F on O's site in amorphous InGaZnO4 (cooled at 270 K/ps), at an O site originally bonded to Zn at 1.89 Å, Zn at 1.95 Å, Zn at 2.10 Å, In at 2.17 Å by HISS (remark: a learned potential made the glass; not checked against measurements; one site in one model) -> Fermi level, counted upwards from the conduction band minimum, at which the ion takes two electrons and parts into a neutral O vacancy and a distant ion (charge +1) 0.23 eV